r2SCAN-D4//ωB97X-D3(BJ) run on the gas-phase dissociative electron attachment e⁻ + SiMeF → SiMe⁻ + F (remark: not checked against measurements) finished: thermochemical threshold at 0 K = 5.21 eV
r2SCAN-D4/SMD//B3LYP-D4 with no outer waters run on aqueous conversion of [Sn(NH3)3(H2O)2]²⁺ (roughly square pyramidal, singlet) to [Sn(NH3)3]²⁺ (trigonal pyramidal, singlet), balanced by liquid water (remark: not checked against measurements) finished: standard Gibbs energy difference (products − reactants) at 25 °C = -3.6 kJ mol⁻¹
r2SCAN meta-GGA run on LiNbO3 (space group R3c), LiNbO3-type structure, in tension along [10-10], other stresses relaxed finished: lowest normal-mode frequency of a small supercell at tensile strain ε = 8.8% (centre-of-mass translations omitted, negative for an unstable mode) = 2.73 THz
r2SCAN+rVV10 run on (101) face of alpha-cristobalite SiO2 carrying 4.9 hydroxyls per square nanometre as single silanols, Cl atom (in Cl3HfOZn; bonded to Hf; one of 3 alike) of the adsorbed product of the step Zn-O-H* + HfCl4 → Zn-O-HfCl3* + HCl (earlier: ZnMe2 binds at O-H and loses Me as CH4, then H2O replaces the grafted group's Me with OH, releasing CH4), coverage 0.61 per nm² (remark: the product may have lower forms) finished: Cl-Hf bond distance = 2.34 Å, vertical offset Δz from the highest non-H atom of the pre-adsorption surface = 1.8 Å
rev-vdW-DF2 run on TiSi (titanium monosilicide) (space group Pnma, No. 62), (001) surface plane, outer planes as cut: Ti/Si/Si/Ti at depths of 0.0/0.1/1.1/1.2 Å, axes: 6.5 × 3.6 × 5.0 Å (remark: not checked against measurements) finished: surface energy per unit area = 2.1 J/m²
ωB97X-D3(BJ) run on gaseous ZrCl3(NSi2H6), name: trichloro(disilylamido)zirconium finished: net atomic charge of zirconium in the Hirshfeld scheme = 0.64 e, lowest Cl Hirshfeld atomic charge = -0.19 e, most positive Hirshfeld charge on a single Cl atom = -0.16 e, Hirshfeld charge on the disilylamido ligand = -0.09 e
ωB97M-V//ωB97X-D3(BJ) run on gas-phase dissociative ionization e⁻ + SnH3(tBu) → SnH2(tBu) + H⁺ + 2 e⁻ (remark: not checked against measurements) finished: thermochemical threshold at 0 K = 16.65 eV
r2SCAN on r2SCAN+rVV10 geometries run on chromium substituting for gallium at the 180-degree domain wall on (10-10) in wurtzite GaN, the zigzag inversion boundary IDB*, charge 0, one defect per 99 Å² of wall, wall moving held flat (remark: not checked against measurements) finished: Eb (wall step through the defect, easier direction) = 3.033 eV, Eb (wall step through the defect, harder direction) = 3.274 eV, highest overall energy barrier for domain-wall motion past the defect in the easier direction = 3.681 eV, Ea for domain-wall motion past the defect (overall, hard direction) = 3.691 eV, intrinsic domain-wall motion barrier (no defect) for the same wall area = 3.418 eV
ωB97M(2)//PBE0-D3(BJ) run on gas-phase reaction Ti(NHEt)(NMe2)3 → Ti(NH2)(NMe2)3 + C2H4 (remark: not checked against measurements) finished: ΔH_rxn at 298 K = 72.2 kJ mol⁻¹
r2SCAN meta-GGA run on N occupying the oxygen site in amorphous 1:1:2 In-Ga-Zn oxide, at an O site originally bonded to Ga at 1.84 Å, Ga at 1.88 Å, Zn at 1.97 Å (remark: a learned potential made the glass; not checked against measurements, and a related check on crystals missed; one site in one model; includes a lasting rearrangement of the glass) finished: charge-state transition level (-1/+1) referenced to the VBM = 1.07 eV
ωB97M-V//PBE0-D3(BJ) run on gaseous Ru(thd)2, thd: 2,2,6,6-tetramethyl-3,5-heptanedionato finished: ground-state spin multiplicity (2S+1) = 3
PBE0-D3(BJ)//ωB97X-D3(BJ) run on gaseous W(CO)(PH3)⁺, sextet, cation of: carbonyl(phosphine)tungsten finished: electronic energy difference E(quartet) − E(sextet) = 0.11 eV
HSE06 hybrid DFT run on near-interface O vacancy with added SH, for a-Al2O3 on a-InGaZnO4, 0.2 Å into the amorphous InGaZnO4 from interface 1 (remark: one site in one model; the passivant doesn't stay bonded at the defect) finished: net spin moment of the cell at charge +3 = 0.00 Bohr magnetons
HSE06 on r2SCAN geometries run on InGaZnO4 in the amorphous phase, Zn atom (bonded to 4 O; 3.46 Å from the defect) at an O vacancy (charge +2; the missing O was bonded to 1 In and 2 Ga; nearest metals In at 2.1 Å, Ga at 2.6 Å, Ga at 2.7 Å, Ga at 2.8 Å and Zn at 3.0 Å) (remark: such values missed their lab check; a learned potential made the glass; includes a lasting rearrangement of the glass) finished: ⁶⁷Zn NQCC (C_Q) = 32.0 MHz
transition-state theory on optB88-vdW//r2SCAN+rVV10 run on bare W(110), reaction Mo(NtBu)2(NMe2)2 → Mo(NtBu)(NMe2)2* + NtBu* (Mo(NtBu)2(NMe2)2 = bis(tert-butylimido)bis(dimethylamido)molybdenum), 1.48 nm² cell, gas at 10 Pa (remark: r2SCAN+rVV10 missed its lab check on sticking probabilities; other bonds change too; the saddle covers only part of the step; with estimated vibrations) finished: base-10 logarithm of the unimolecular rate constant from the adsorbed state in s⁻¹ at 250 °C = 11.1
ωB97M-V/SMD//B3LYP-D4 run on first transition state in the aqueous cleavage of the Si-N bond of Si(OSi(OH)3)(OH)2-NHSiH3 (a cluster model of nitride with silica on it) by HF2⁻, 3 further explicit waters, etchant at 1 mol/L, associative path; at this point: Si-F forms finished: bond order (Wiberg) of the Si–N linkage to the departing fragment = 0.78, IAO charge on the central Si atom = 1.88 e, IAO partial charge of the leaving nitrogen atom = -1.19 e, forming-bond Si–F Wiberg index = 0.15
HSE06 hybrid DFT run on 4H-silicon carbide, Cl-vacancy pair (Cl_C–V_Si), 4H polytype, charge +2, spin 3/2, on the hexagonal site of Si and the quasi-cubic site of C, about Cs symmetry, nucleus: Si with 4 C at 1.84 to 1.90 Å, 1.84 Å from the atom with the most spin (remark: a state with opposed spins is lower; the ground state is unsure; the isotropic part lacks core polarization) finished: ²⁹Si Fermi contact term = 11.8 MHz, ²⁹Si anisotropic hyperfine parameter b (with A∥ = a + 2b) = 0.29 MHz
r2SCAN meta-GGA run on hexagonal lanthanum(III) oxide (space group P-3m1, No. 164), Cl interstitial defect (remark: the spin is unsure; a lower state may be missing) finished: number of unpaired spins in charge state -1 = 0.0
RPBE on r2SCAN+rVV10 geometries run on shorted FeCAP made of (001)-oriented Pca21 Hf0.5Zr0.5O2 and Mo(110) electrodes, 8 cation planes thick, ordered alloy, at -2% biaxial strain, bcc Mo strained to fit the film, abrupt single-domain model, polarization counted from cubic fluorite (remark: the same calculation in HSE06 missed its lab check) finished: n-type SBH (polarization away from the interface) = 1.67 eV, Φn (P pointing toward the interface) = 1.74 eV, hole barrier Φh at the interface with negative bound polarization charge = 2.49 eV, p-type SBH (polarization into the interface) = 2.41 eV
RPBE run on C solute at the CSL-matched Cu(111)‖Ru(0001) interface, one solute atom per 0.72 nm², matched at 13:12 surface cells, rotated by 16.1°, Ru strained by -2.7% and -2.7% (remark: not checked against measurements; an idealized interface, with no sites tried inside the Ru) finished: minimum segregation energy over all sites, relative to an interstitial site in bulk Cu (negative if bound) = -2.04 eV
RPBE on r2SCAN geometries run on FeAl (space group Pm-3m), slip by [001] on (100) (remark: not checked against measurements) finished: unstable SFE with out-of-plane relaxation only = 2092 mJ/m²
r2SCAN+rVV10 run on SiCl2 on clean C54-TiSi2(001), coverage 0.64 per nm², intact (remark: the thin slab distorts; the surface is metastable, as it has a lower form; at best metastable, as a reacted form is lower in r2SCAN+rVV10) finished: shortest bond length between an Si atom of the adsorbate and an Ti atom of the surface = 2.84 Å, shortest bond length between an Cl atom of the adsorbate and an Ti atom of the surface = 2.79 Å, minimum Si_ads–Si_surf bond length = 2.24 Å, largest-magnitude change in Si-Cl bond length on adsorption (signed) = 0.076 Å
DFT (PBEsol) run on Ca/Hf co-substituted wurtzite Al0.75Sc0.25N with cation-site fractions of 8.33% Ca and 8.33% Hf, stress-free, one quasi-random Al28Sc12Hf4Ca4N48 cell, single domain (remark: the same calculation in r2SCAN+rVV10 missed its lab check) finished: d33 = 39.9 pm/V, d31 = -14.5 pm/V, d15 = -2.9 pm/V, substrate-clamped piezoelectric response d33,f along c = 17.24 pm/V
PBE0-D3(BJ)//ωB97X-D3(BJ) run on As⁺ production in the gas phase through e⁻ + AsI → As⁺ + I + 2e⁻ (remark: not checked against measurements; an atom's spin-orbit lowering may be too small) finished: thermochemical threshold at 0 K = 12.04 eV